First-principles data

clean Si0.25Ge0.75(001)-2×1, band of the bend of SiH bonded to two Ge and Si (2 modes per cell) at the reacting site after the step GeH4(g) → GeH3* + H* (at the two atoms of one dimer (bare Si and bare Si)), simulation cell of 2.5 nm² / r2SCAN+rVV10 (remark: the product may have lower forms) / intensity-weighted average harmonic wavenumber 611 cm⁻¹ / harmonic wavenumber after deuteration (H → D) 459 cm⁻¹
Cu(100), with half a layer of Cl in fourfold hollows (c(2×2)), butanethiol adsorbed, surface cell area 1.01 nm², p = 10 Pa / transition-state theory on rev-vdW-DF2//r2SCAN+rVV10 (remark: not checked against measurements) / log10 of the equilibrium fractional coverage of the molecular (non-dissociated) precursor state at 250 °C, ignoring its reactions -9.4
Al(N(CH3)2)Cl adsorbed on Al-terminated γ-TiAl(110) / rev-vdW-DF2 (remark: this method missed its lab check) / formation energy relative to Al(s), CH4(g), NH3(g), HCl(g) and H2(g) -1.44 eV
SiHCl3 on an initially clean (111) surface of CoSi2, topmost layers Si-Co-Si, undissociated, 0.91 molecules/nm² / r2SCAN+rVV10 (remark: not checked against measurements; at best metastable, as a reacted form is lower in r2SCAN+rVV10) / E_slab+ads − E_slab − E_ads,free -0.40 eV
m-ZrO2 (110) slab in vacuum (P21/c, 8 cation layers), NH3 coverage of 1 per 39 Å² on each side / r2SCAN+rVV10 (remark: not checked against measurements) / average M–NH3 bond length for surface NH3 coordinated to 1 cation 2.37 Å / mean net Bader charge of NH3 attached to 1 cation at the surface 0.05 e / average surface M–O_2c bond length 2.02 Å / avg. Bader charge of surface O (CN = 2) -1.28 e / average surface M–O_3c bond length 2.12 Å / avg. Bader charge of surface O (CN = 3) -1.32 e
hydroxylated (0001) surface of α-Al2O3 at a bridging OH coverage of 15.3 nm⁻², band of the bend of OH bonded to two Al (the 2nd highest in wavenumber of 3 such; 2 modes per cell) at the reacting site before the step O-H* + SiMe2(NMe2)2 → O-SiMe2(NMe2)* + HNMe2, simulation cell of 1.4 nm² / rev-vdW-DF2 (remark: such values missed their lab check in r2SCAN+rVV10; less sure, as it couples to atoms that were held) / intensity-weighted average harmonic wavenumber 791 cm⁻¹
InGaZnO4 in a low-density amorphous state at 4.75 g/cm³, O atom (of a hydroxyl; neighbours Zn at 2.00 Å (which has 4 O), Zn at 2.01 Å (4 O), Zn at 2.06 Å (4 O); H at 0.998 Å; 1.0 Å from the defect) at interstitial H (charge -1; as a hydroxyl; nearest metals Zn at 2.4 Å, Zn at 2.4 Å, Zn at 2.5 Å, Zn at 2.5 Å and Ga at 2.6 Å) / r2SCAN ΔSCF (remark: a learned potential made the glass; it may ionize in a larger cell; metals trap two of the electrons, and in HSE06 such forms are almost never as stable as charge +1; without the cell's charged background, about 0.2 eV higher per unit of positive charge) / ΔBE(O 1s) relative to the O mean in the defect-free film 1.01 eV
Ir [Fm-3m], Ga substituting for Ir at the unstable stacking fault for 1/6[11-2] slip on (111) / r2SCAN / QTAIM charge of Ga in the site adjacent to the fault plane 0.89 e / distance between gallium and its closest atom, for Ga on the site nearest the fault plane 2.664 Å / Bader charge of Ga far from the fault 0.93 e / dNN(Ga) far from the fault 2.715 Å / relaxation volume far from the fault -0.1 Å³
first intermediate in the aqueous cleavage of the B-O bond of B(OH)2-OSi(OH)3 (a cluster model of borosilicate glass) by water, 3 further explicit waters, in pure water, associative path; at this point: adduct / B3LYP-D4/C-PCM / B(central)–O(leaving) bond length 1.437 Å
gas-phase ion-pair formation e⁻ + tBuCOOH → (CH3)2CC(O)OH⁺ (rearranged) + CH3⁻ + e⁻, parent molecule: pivalic acid / ωB97M-V//ωB97X-D3(BJ) (remark: not checked against measurements) / thermochemical threshold at 0 K 10.33 eV
one Re adatom on unsupported graphene with a double vacancy whose 4 dangling bonds are each capped by one H / RPBE on r2SCAN+rVV10 geometries (remark: not checked against measurements; the highest hop lies on one face, not in the crossing; assumes that the spin changes freely; leaving the opening costs more; a lower state that displaces an atom of the sheet isn't counted) / penetration barrier through the sheet from the most stable site 2.52 eV
Rh(C2H4)* → Rh* + C2H4* on the Rh(211) surface / rev-vdW-DF2 (remark: this method puts whole depositions too far uphill) / ΔE of reaction with adsorbates at infinite separation -0.04 eV
Mg-Si co-doped wurtzite Al0.67Sc0.33N with 8.33% Mg and 8.33% Si on the cation sites, fully relaxed Al24Sc16Si4Mg4N48 supercell, one special quasi-random structure / HSE06 / static dielectric constant perpendicular to c at fixed strain 9.41 / c-axis static dielectric constant, strain-clamped 13.17
fluorinated anatase TiO2(101) carrying 10.3 F/nm², reaction Ti(acac)3* + F* + Sn(acac)2(g) → Ti(acac)4* + SnF(acac)(g) at a top Ti atom (originally bonded to 4 O and 2 F), cell area 1.16 nm² / ωB97M-V//r2SCAN+rVV10 (remark: not checked against measurements; a state may be metastable; crowded by its periodic images) / ligand uptake energy (negative = exothermic) 0.53 eV
RuAl [Pm-3m], free-standing 0.81 nm diameter [111] nanowire, 20 atoms per repeat, as Al10Ru10 / PBEsol on rescaled r2SCAN geometries (remark: functionals differ widely on its moments) / DOS at EF 0.948 states/(eV atom)
hcp Ru(0001)/7 N atoms per nm²/hcp Ru(0001) junction, bottom-up layer sequence, 0° between close-packed rows / r2SCAN (remark: an idealized interface) / mean Bader net charge q of the N atoms in the interfacial layer -1.11 e / smallest distance between an nitrogen atom and any ruthenium atom 2.00 Å
2D MoS2 (one monolayer thick) after uptake of 11.5 O atoms per nm², cell area 1.40 nm² / r2SCAN+rVV10 (remark: a rebuilt layer, which a real surface needn't reach) / mean net Bader charge before modification, lifted surface S atoms bonded to 2 added O atoms -0.66 e / mean Bader charge of lifted surface S bonded to 2 O from the added atoms, after modification 2.16 e
surface reaction Ti(N(CH3)2)2Cl2(ads) + AlH3(ads) → Ti(N(CH3)2)2Cl(ads) + AlH3Cl(ads) on aluminum-terminated Al3Ti(110) / RPBE//rev-vdW-DF2 / ETS − EIS, with the reactants adsorbed separately as the initial state 0.78 eV
gas-phase reaction Pt(MeCp)Me3 + H2O → PtMe3(OH) + MeCpH / transition-state theory on ωB97M(2)//PBE0-D3(BJ) (remark: not checked against measurements; the saddle lies below the separated products; a structure keeps a stray imaginary mode; the barrier from the reactants' complex may be much higher) / log10(k′/s⁻¹), with k′ the pseudo-first-order rate constant at 100 Pa co-reactant and 200 °C -11.4 / log10(k′/s⁻¹), with k′ the pseudo-first-order rate constant at 100 Pa co-reactant and 300 °C -7.9 / log10(k′/s⁻¹), with k′ the pseudo-first-order rate constant at 100 Pa co-reactant and 400 °C -6.4
zinc-blende GaP [F-43m], As migration by the interstitial mechanism, path: the lowest for long-range travel, charge -1 / PBEsol (remark: a rival form or path lies close; not checked against measurements) / lowest principal value of the elastic dipole difference, saddle point minus orientation-averaged ground state (positive = expansive) -8.4 eV / middle principal value of the elastic dipole difference between the transition state and the orientational average of the ground state, positive for expansion 3.4 eV / largest principal value of the saddle-point elastic dipole tensor relative to the orientationally averaged ground-state dipole tensor (positive for lattice expansion) 4.6 eV
gas-phase protolysis Mo(CH2CHCH2)Cp(CO)2 + HCl → Mo(CH2CHCH2)Cl(CO)2 + CpH / ωB97M-V//ωB97X-D3(BJ) / ratio of the Eckart tunneling-corrected to the uncorrected rate constant for the highest TS at 100 °C 1 / ratio of the Eckart tunneling-corrected to the uncorrected rate constant for the highest TS at 200 °C 1 / ratio of the Eckart tunneling-corrected to the uncorrected rate constant for the highest TS at 300 °C 1 / ratio of the Eckart tunneling-corrected to the uncorrected rate constant for the highest TS at 400 °C 1
NH3 adsorbed on α-cristobalite SiO2(101) with 4.9 F per nm², undissociated, 0.61 molecules/nm² / RPBE-D3//r2SCAN+rVV10 (remark: not checked against measurements) / E_slab+ads − E_slab − E_ads,free -0.28 eV
non-crystalline In–Ga–Zn oxide with [In]:[Ga]:[Zn] = 10:1:1, O atom (neighbours Ga at 1.93 Å (which has 5 O), In at 2.09 Å (5 O), In at 2.13 Å (4 O), In at 2.50 Å (7 O)), non-defective cell, melt-quench realization 3, spectrum broadened by 1 eV, photon energies calibrated using the experimental ZnO peak / r2SCAN with half a core hole (remark: such values missed their lab check; a learned potential made the glass) / photon energy at which the O K-edge absorption cross section first reaches 0.25 Mb 531.75 eV / E_centroid (O K-edge XAS, 528–548 eV) 538.74 eV / E_peak (O K-edge XAS, peak 1 of 2) 536.0 eV / energy position of oxygen K-edge XANES peak 2 of 2 539.3 eV
pristine (0001) facet of β-phase Si3N4, etch step *NH + HBr(g) → Br (on 1 Si) + *NH-H (HBr splitting its H-Br bond; once the site has reacted with 1 HBr), in-plane cell area of 1.50 nm² / r2SCAN+rVV10 (remark: not checked against measurements; the surface is metastable, as it has a lower form) / activation energy Ea with respect to the adsorbed reactant state 0.08 eV / barrier height relative to the separated reactants -0.79 eV / activation energy of the reverse reaction 1.21 eV